DFT results

When SiBr2I(a) → SiBrI(a) + Br(a) on the Si-terminated (10-12) face of TaSi2 is calculated with harmonic transition-state theory on r2SCAN+rVV10//rev-vdW-DF2 (remark: the same calculation in rev-vdW-DF2 missed its lab check on barriers), the log10(k_f/s⁻¹) at 200 °C is 9.9, the log10(k_f/s⁻¹) at 300 °C is 10.4, the log10(k_f/s⁻¹) at 400 °C is 10.8 and the log10 of the site-normalized backward rate constant in s⁻¹ at unit coverages, 300 °C is 7.1.
We ran r2SCAN on substitutional Se (SeSi) in c-silicon (total magnetic moment 0 μB for q = +2 and 1 μB for q = +1) (remark: such values missed their lab check) and found that its reorganisation energy λ for q = +2, starting at the q = +1 equilibrium geometry is 0.03 eV, its Huang–Rhys factor for lattice relaxation after the charge-state change +1 → +2, evaluated in charge state +2 is 0.71, its 1D effective phonon energy ħΩ, charge +2, +2/+1 CCD is 37 meV, its reorganisation energy λ for q = +1, starting at the q = +2 equilibrium geometry is 0.03 eV, its Huang–Rhys factor for lattice relaxation after the charge-state change +2 → +1, evaluated in charge state +1 is 0.71 and its 1D effective phonon energy ħΩ, charge +1, +2/+1 CCD is 37 meV.
We ran r2SCAN + Landauer transport on molybdenum on the Si sublattice at the Σ11 (113)[1-10] symmetric tilt grain boundary in fluorite CoSi2 (GB solute coverage = 2.13 atoms nm⁻²) (remark: this method missed its lab check on pure metals' clean boundaries; may not be converged) and found that its solute contribution to the specific grain boundary resistance is 2.16 fΩ m², its ASR (area-specific resistance) is 4.14 fΩ m², its average electron reflection coefficient is 76.9 % and its Landauer conductance per unit cross-sectional area is 0.1856 ×10¹⁵ S/m².
When a Ga atom (bonded to 3 N at 1.92 to 1.98 Å; 1.8 Å from the defect's centre; 0.8 Å into the GaN from the interface at the Ga face (0001) of GaN) at an N vacancy (charge 0; spin moment 1 μB; 1.4 Å into the GaN from the interface at the Ga face (0001) of GaN) in a stack of Si3N4/GaN structure with polar interfaces is calculated with PBEsol ΔSCF on HSE06 geometries (remark: atoms' shifts narrowly missed their lab check; one small model of the interface), the initial-state (IS) core-level shift ΔE_IS of Ga 2p, with the mean binding energy inside the defect-free GaN taken as zero is 0.38 eV.